Simulation summary

- amorphous InGaZnO4 with 6.9 OH per nm², reaction O-In(acac)2* + H2O → O-In(OH)(acac)* + Hacac (co-reactant's ligand exchange; following O-H* + In(acac)3 → O-In(acac)2* + Hacac; the grafted In is bonded to two O of the surface), 1.16 nm² cell: rev-vdW-DF2//r2SCAN+rVV10 (remark: not checked against measurements; one patch of a glass that a learned potential made) E_ads before reaction (negative = bound) -0.90 eV, E(separated products) − E(separated reactants) 1.07 eV, energy of the separated products relative to the separated reactants, at the best site found 0.75 eV, energy change from separated reactants to products still adsorbed on the surface 0.05 eV, desorption energy E_des (gaseous product) 1.01 eV
- amorphous SiO2 with 4.1 OH per nm², methoxo(methyl)bis(methylcyclopentadienyl)hafnium adsorbed on a full inhibitor layer of butylphosphonic acid (bound by BuPO3H2 + OH* → PC4H10O3* + H2O; 3.4 per nm²), less one molecule per cell,, 1.45 nm² cell: transition-state theory on rev-vdW-DF2//r2SCAN+rVV10 (remark: not checked against measurements; a better pose may have been missed; one patch of a glass that a learned potential made; the slab has a lower form; with estimated vibrations) Arrhenius desorption activation energy of the intact molecule at 250 °C 0.73 eV, log10 of the molecular desorption rate constant in s⁻¹ at 150 °C 10.1, log10 of the molecular desorption rate constant in s⁻¹ at 250 °C 11.8, log10 of the molecular desorption rate constant in s⁻¹ at 350 °C 12.9